Computed values

Al2B2GaSb5 (R3m)
functional: hybrid DFT (HSE06)
calculated E_g: 0.17 eV

PtTiZr (P4/nmm)
functional: hybrid DFT (HSE06)
calculated E_g: 0.00 eV